Calculated properties

[the mean of r2SCAN and BEEF-vdW] oxygen on a monolayer of Ni on Ni on Co(0001) at +3% strain: O adsorption energy at 1/4 ML = -2.59 eV, O adsorption energy from 1/4 to 1/2 ML = -1.72 eV, O adsorption energy from 1/2 to 1 ML = -0.31 eV, energy of swapping the top two layers under oxygen = 0.00 eV/atom
[ωB97M-V (Psi4, def2-TZVPD)] (H3C)3Si-OCH3: reaction energy with a CF radical = -3.295 eV
[r2SCAN (VASP, free layers: 2, k points: 12, layers: 4)] oxygen on a monolayer of Os on Au(111) at -1% strain: O adsorption energy at 1/4 ML = -4.00 eV
[BEEF-vdW (VASP, free layers: 2, k points: 12, layers: 4)] O* on strained Ni(111) (ε = -4.5%): O adsorption energy at 1/4 ML = -1.95 eV, O adsorption energy from 1/4 to 1/2 ML = -0.62 eV
[CCSD(T) at the basis limit] the insertion of SiH2 into H3CH2Si-OH: binding energy of the complex = 64.72 kJ/mol, insertion barrier = -22.33 kJ/mol, reaction energy = -203.80 kJ/mol
[r2SCAN (our DFT code, on a learned potential's structure, mesh ang: 32)] a Σ11(113) grain boundary in Rh with B for its tight atom: segregation energy per defect = -0.33 eV, boundary energy = 0.0500 J/m²
[r2SCAN (our DFT code, unrelaxed, spin orbit: False)] In for Si in the film (site 10, with 5 Ti and 3 Si as neighbours) at a contact of amorphous Ti0.50Si0.50 on Si, wide sample 6: segregation energy from the bulk = -0.35 eV, shift of the electron barrier = 0.012 eV
[a tunnelling model on r2SCAN (VASP, unrelaxed)] a-Ni0.50Si0.50/Si (contact sample 4, dopant: Se_Si, plane 2, site 2, NN: 4 Si): log10 of the contact resistivity in Ω cm² = -9.44
[HSE06 (our DFT code, on a learned potential's structure, mesh ang: 32)] a Σ17(410) grain boundary in Cu with O for its roomy atom: segregation energy per defect = -0.77 eV
[r2SCAN (VASP)] oxygen on Pd(111), after 1 L of O2 at 450 K: adsorption energy of the last O atoms = -1.59 eV, mean O adsorption energy = -1.61 eV
[DFT-HSE06] Si migration along O-Si⁴⁺-O at a thick Si(001)/SiO2 interface under +0.7% strain (model A, around site 18, Si-O-Si angles 136° and 129°): formation energy relative to the atom in crystalline Si = 4.11 eV, energy change in the hop = 0.820 eV, migration barrier = 1.14 eV
[LDA (SIESTA, on a learned potential's structure, single-ζ)] Σ13(510) GB in W with B_i (site 1) + Si_W (roomy site): specific resistance = 1.222 fΩ m²
[r2SCAN (VASP, relaxed)] Sb-doped a-Ti0.50(Si,Ge)0.50/Si0.5Ge0.5 contact (sample 22, dopant on Ge site 3 in plane 5, with 2 Ge and 2 Si neighbors): segregation energy from the bulk = -0.33 eV, shift of the electron barrier = -0.855 eV, volume added by the dopant = 7.23 Å³
[r2SCAN (VASP, on a learned potential's structure, mesh: 2)] Si hopping along B(for Si⁰)-Si²⁺-O at a Si(001)/SiO2 interface, model A (entry 24: Si-Si 2.32 Å, Si-O-Si 139°): energy change in the hop = -0.810 eV
[DFT-r2SCAN] W Σ11(332) GB + B_i (site 2) + O_i (site 3) + P_W (loose site): excess volume = 1.22 Å, specific resistance = 1.754 fΩ m²
[DFT-r2SCAN] a-Ni0.50Si0.50/Si (contact sample 2, dopant: P_Si, plane 2, site 2, NN: 4 Si): volume added by the dopant = -1.38 Å³, energy left once the dopant is taken out = 0.0035 eV, volume change left once the dopant is taken out, in size = 0.091 Å³
[r2SCAN (CP2K, on a learned potential's structure, mesh ang: 27, transmission mesh ang: 130)] second configuration of the Cu Σ27(115) GB with interstitial S at site 3: specific resistance = 0.666 fΩ m²
[DFT-r2SCAN] a-Ti0.50Si0.50/Si (contact sample 1, dopant: B_Si, plane 5, site 1, NN: 4 Si): volume added by the dopant = -12.1 Å³, energy left once the dopant is taken out = 0.00069 eV, volume change left once the dopant is taken out, in size = 0.10 Å³
[CCSD(T) (PySCF, basis: cc-pV(T+d)Z)] the insertion of AlH into H3C-SiH3: singlet-triplet gap of the attacker = 182.34 kJ/mol
[r2SCAN (VASP, on a learned potential's structure, grain ang: 15, mesh ang: 45, relaxed ang: 10)] Ru(10-12) GB with S_i at site 2: segregation energy per defect = -1.55 eV
[the mean of r2SCAN and BEEF-vdW] oxygen on Tc(0001) at +0.5% strain: O adsorption energy at 1/4 ML = -3.64 eV, change in work function at 1/4 ML = 0.32 eV, energy of swapping the top two layers under oxygen = 0.00 eV/atom
[HSE06 + spin-orbit coupling] B_Si defect coordinated to 3 Co and 2 Si at site 3 in plane 1 of Si/a-Co0.50Si0.50 junction sample 4: segregation energy from the bulk = -0.04 eV, shift of the electron barrier = 0.290 eV
[r2SCAN (VASP, grain ang: 14, mesh ang: 42, relaxed ang: 9)] Co Σ11(113) GB with P substituted at its most open site: segregation energy per defect = -0.19 eV
[DFT-r2SCAN] a Σ9(114) grain boundary in W with F in hole 1: excess volume = 0.672 Å, specific resistance = 1.843 fΩ m²